Computed values

Task: estimate the RPBE-D3//r²SCAN+rVV10 result for SiMeCl3 adsorbed on amorphous SiO2 with 4.1 OH per nm² (coverage 0.69 per nm², intact) (remark: the same calculation in r2SCAN+rVV10 missed its lab check; one small patch, and a learned potential made the glass; the surface is metastable, as it has a lower form).
Answer: adsorption energy (negative if bound) -0.69 eV